First-principles data

1. aqueous-phase scission of the tin–oxygen bond in Sn(OH)₃-OSn(OH)₃ (a molecular model for SnO₂) by HBr, reactants plus 3 explicit H2O, preformed etchant complex conc. 1 M, incoming group attaches to the metal first: PBE0-D3(BJ)/SMD//B3LYP-D4 (remark: this method missed its lab check; the metal has fewer neighbors than in many solids, so may react far more easily than its film; the metal may hold too few waters; ωB97M-V's barriers on metals are below measured ones; forms with a further bridge, which can be much lower, were left out) largest free energy barrier at 25 °C measured from the reactants or any preceding minimum 43.9 kJ/mol, decadic logarithm of the Eyring–Polanyi rate per bond in s⁻¹ at 25 °C with the pre-formed etchant complex at 1 mol dm⁻³ 5.1
2. HF-adsorbed hydroxylated hexagonal La₂O₃(0001) (6.7 HF nm⁻², rearranged OH termination), periodic surface cell, 1.20 nm² in area: r2SCAN+rVV10 (remark: a rebuilt layer, which a real surface needn't reach) broken back-bond count per simulation cell 15
3. [MoCl₃(OH)₂(H₂O)]⁻(aq), geometry: octahedral, multiplicity: 3: ωB97M-V/SMD//B3LYP-D4 with 12 explicit outer waters total IAO charge of the explicit outer hydration shell -0.11 e
4. cubic GaSb (F4̄3m), perfect screw dislocation, Burgers vector 1/2⟨110⟩, line along ⟨110⟩, core structure: glide set, reconstructed with a double period, dipole array with cores 21 Å apart: DFT (r2SCAN) (remark: not checked against measurements) E_c at r_0 = b 0.309 eV/Å, dislocation line energy (core + elastic) 0.640 eV/Å, prelogarithmic energy factor 0.307 eV/Å, excess volume per unit length of dislocation line 3.2 Å³/Å
5. clean Ru(0001), bis(ethylcyclopentadienyl)ruthenium adsorbed on a full inhibitor layer of thiophene (bound by thiophene → C4H4S*; 2.5 per nm²), less one molecule per cell,, 1.57 nm² of surface per supercell: optB88-vdW//r2SCAN+rVV10 (remark: not checked against measurements) molecular E_ads, negative for exothermic adsorption -1.29 eV
6. polar Pca2₁ phase of Hf₀.₅Zr₀.₅O₂ with 12.5 cat.% Y and compensating vacancies on 3.12% of O sites, σ = 0, Hf₁₄Zr₁₄Y₄O₆₂ SQS (one configuration), homogeneous P reversal through Pbcm, O anions traversing the metal planes: DFT (r2SCAN) (remark: not checked against measurements) polarization switching barrier 175.2 meV per formula unit, energy offset of the reversed-polarization state from the starting state, without dopant migration 22.1 meV per formula unit, spontaneous polarization P_s (half the switched charge along c) 71.0 μC cm⁻²
7. Si(111) covered with adsorbed hydrogen, reaction SiCl4(g) + H* → SiCl3* + HCl(g) (exchange with a surface group; the two bonds swap partners) at a surface Si atom, simulation box cross-sectional area: 1.15 nm2: transition-state theory on HSE06-D3(BJ)//r2SCAN+rVV10 (remark: not checked against measurements) log10(k/s⁻¹) from the adsorbed state at 800 °C 1.0, log10(k/s⁻¹) from the adsorbed state at 1000 °C 2.9
8. amorphous InGaZnO₄ cooled from the melt at 3 K/ps, In atom (bonded to 6 O; 2.31 Å from the defect) at an O vacancy (charge +2; the missing O was bonded to 1 In, 1 Ga and 2 Zn; nearest metals Zn at 2.1 Å, Zn at 2.2 Å, Ga at 2.2 Å, In at 2.3 Å and Ga at 2.9 Å): DFT (r2SCAN) (remark: such values missed their lab check, which had only other elements; a learned potential made the glass) indium-115 quadrupolar coupling C_Q -159 MHz, quadrupolar asymmetry parameter η_Q 0.46
9. the reaction CH2CHCHC* → CHCHCHC* + H* on Ru/Si-terminated CsCl-type RuSi(110): optB88-vdW//rev-vdW-DF2 (remark: not checked against measurements) reaction energy E_rxn, non-interacting separate adsorbates 0.56 eV
10. adsorbate-free CoO(100), reaction Co* + WF6(g) → [1 W in Co's place, with 4 F adsorbed]* + CoF2(g) at a top Co atom (originally bonded to 5 O), periodic surface cell, 1.42 nm² in area: RPBE//r2SCAN+rVV10 (remark: not checked against measurements; its electronic state is in doubt; the new atom lies far from the old one's site) energy of reaction for the conversion -0.30 eV
11. cubic InP (F4̄3m), under uniaxial tension along [100], all other stress components relaxed: DFT (r2SCAN) shortest In–P bond length at peak stress among bonds present in the unstrained crystal 2.77 Å, longest In-P distance at maximum stress among pairs that are neighbours in the undeformed lattice 2.77 Å
12. amorphous indium gallium zinc oxide with an atomic ratio of In:Ga:Zn = 3:1:1, Zn atom (bonded to 3 O; to 4 O without the defect; 1.98 Å from the defect) at an O vacancy (charge 0; the missing O was bonded to 2 In and 2 Zn; nearest metals In at 1.8 Å, Zn at 2.0 Å, Zn at 2.1 Å, In at 2.4 Å and Zn at 3.2 Å): HSE06 on r2SCAN geometries (remark: such values missed their lab check; a learned potential made the glass) ⁶⁷Zn quadrupole coupling C_Q (eQV_zz/h) 35.3 MHz
13. product complex of the gas-phase ligand exchange MoO2Cl2 + Al(N(CH3)2)3 → MoO2(N(CH3)2)Cl + Al(N(CH3)2)2Cl, spin-zero state: ωB97X-D3(BJ) separation of the aluminum and chlorine atoms between which the reaction forms a bond 2.14 Å, Al–Cl Mayer BO (bond made in the reaction) 1.08
14. clean Mo(110), ordered monolayer of the alkyne C6H10 (R-C≡CH → RCC* + ½ H2, R = butyl), grafting density 4.77 molecules/nm², 1 per simulation cell: BEEF-vdW on rev-vdW-DF2 geometries (remark: this kind of calculation missed its lab check; such changes were mostly too negative) change in work function after coating (Δφ) -0.75 eV
15. WS₂(1L)/Ga₂S₃(1L) stack (polar Ga₂S₃, α-In₂Se₃ prototype), 2×2 WS₂ on the octahedral side of a √3×√3 polar layer strained to match, 30° twist, P away from WS₂: optB86b-vdW (remark: not checked against measurements) energy of the WS₂ valence-band top with respect to the polar layer's valence-band top 1.095 eV, E_VBM(WS₂) − E_vac(below the polar layer) -4.540 eV, CBO (WS₂ CBM minus polar-layer CBM) 1.323 eV, conduction band edge E_c of WS₂ with respect to the vacuum level beneath the polar layer -2.644 eV
16. gas-phase dissociation SiH2(SMe) → SiH(SMe) + H: PBE0-D3(BJ)//ωB97X-D3(BJ) (remark: not checked against measurements) 0 K bond dissociation energy 2.28 eV